DFT results

rhombohedral CuPtSr2 [R3m] by optB86b-vdW -> magnetization M 0.00 μB per atom
cubic AlOY3 [Pm-3m] by r2SCAN -> magnetization M 0.00 μB per atom
tetragonal Ag4BaTe3 [P4/mmm] by r2SCAN+rVV10 -> shear modulus 13 GPa, E-modulus 37 GPa
orthorhombic CoNiSi [Pnma] by r2SCAN -> cell volume per atom 10.6 Å^3/atom
ScZr5N4 [C2/m], (11-2) surface by r2SCAN -> work function 3.15 eV
hexagonal La2NiP2 [P63/mmc], (11-28)-oriented surface, spin polarization neglected by PBEsol -> surface energy per unit area 1.15 J m⁻²
monoclinic GaO3Sc [C2/m], temperature: 300 by Boltzmann equation in PET-MAD, on a structure that the potential relaxed and DFT didn't -> isotropic average of the lattice thermal conductivity κ_l at room temperature from MLP-based BTE calculations 19.53 W/mK, maximum directional lattice thermal conductivity κ_lat at room temperature (BTE with MLIP force constants) 28.75 W/mK, LTC in the most thermally resistive direction at room temperature from the phonon Boltzmann equation with MLIP force constants 13.36 W/mK, anisotropy factor κ_lat(max)/κ_lat(min) at room temperature from the BTE with MLIP force constants 2.15, isotropic average of κ_l at room temperature in the absence of isotopic disorder (MLFF-based Boltzmann transport calculation) 19.71 W/mK, average phonon linewidth-to-frequency ratio at room temperature from the Boltzmann transport equation with a machine-learned interatomic potential 1.08 %
Tb2Sn2O7 [Fd-3m] by an optimally tuned hybrid (PBE-based) (remark: 4f levels left out) -> excess of the minimum direct energy gap over E_g as predicted by the optimally tuned hybrid 0.00 eV, tuned percentage of short-range HF exchange 25.6 %, WF spread Ω for the orbital used to tune the hybrid 1.08 Å²
hexagonal GeNi2Sr [P63/mmc], (10-13)-oriented surface, spin polarization neglected by r2SCAN -> surface energy per unit area 1.19 J m⁻²
tetragonal HgTe4Zn3 [I-42m] by r2SCAN+rVV10 -> max. k_t² 0.0 %, maximum longitudinal piezoelectric strain coefficient 0.385 pC/N, e_33,max 0.02 C m⁻², maximum effective transverse piezoelectric coefficient e31,f 0.03 C m⁻², piezoelectric voltage coefficient g_33 along the direction of its maximum 3.5 mV m/N, maximum energy harvesting figure of merit e31,f²/ε 0.0 GPa
Sn3WO6 [C2/c], gap: HSE06, wavelength: 405, thickness: 500 by an independent-particle absorption spectrum with spin-orbit coupling (r2SCAN, with HSE06's shift) -> calculated absorption onset offset E_onset − E_g including SOC 0.09 eV, n(405 nm) with SOC 2.99, Δn (405 nm, with SOC) 0.394
aragonite-type lead carbonate, (100)-oriented surface by r2SCAN+rVV10 -> surface energy per unit area 0.46 J m⁻²
Ti5O2 [C2/m] by r2SCAN -> crystallographic density D_x 4.99 g cm⁻³, decomposition energy (negative if stable) 23 meV per atom, cohesive energy E_c 5.86 eV/atom, N(E_F) 0.43 per eV per atom
CuInSeS [Cc] by r2SCAN -> shear modulus 25 GPa, E-modulus 68 GPa
tetragonal Be3Pd2Rh [P4/mmm] by r2SCAN -> cell volume per atom 10.9 Å^3/atom
rhombohedral In6O12Te [R-3] by r2SCAN -> cell volume per atom 12.3 Å^3/atom
orthorhombic GeO5Sb2 [Pnma] by r2SCAN+rVV10 -> crystallographic density D_x 6.13 g cm⁻³, decomposition energy (negative if stable) 126 meV per atom, cohesive energy E_c 4.48 eV/atom
Hf4AlC2 [Cmcm] by r2SCAN -> Drude plasma frequency calculated with r2SCAN 3.61 eV, 300 K resistivity of 8-nm-wide square nanowires calculated with the r²SCAN functional 27.9 micro-ohm cm, r2SCAN electron-phonon resistivity at 77 K in the Ziman approximation 4.55 micro-ohm cm, τ_Drude (300 K, r2SCAN) 11.4 fs, r2SCAN phonon-limited TCR at room temperature 0.407 % per K, r2SCAN electrical resistivity anisotropy ratio (max/min) 2.35
1T-Li2NiO2 by r2SCAN+U -> absolute ratio of negative- to positive-Grüneisen mode contributions to thermal expansion at room temperature, calculated with r²SCAN+U 0.00 %, mean linear CTE at room temperature (r2SCAN+U, full QHA) 15.9 ppm/K
monoclinic Bi7F11O5 [C2] by r2SCAN with independent particles and HSE06's gap, at long wavelengths -> zero-frequency birefringence at the independent-particle level 0.082, static refractive index in the independent-particle approximation 1.98
monoclinic Hf3O12Sn4Ti [Pm] by r2SCANh -> ε_inf 5.26, wavenumber of the lowest optical phonon at the Γ point 56 cm⁻¹, highest Γ-point phonon frequency including LO–TO splitting 780 cm⁻¹
rhombohedral BiLa3S6 [R-3] by r2SCAN -> shear modulus 18 GPa, E-modulus 50 GPa
tetragonal CrGeLiO4 [P4122] by HSE06 -> calculated electronic band gap 5.21 eV
tetragonal RuTa8 [I4/mmm], (301)-oriented surface by r2SCAN+rVV10 -> surface energy per unit area 3.01 J m⁻²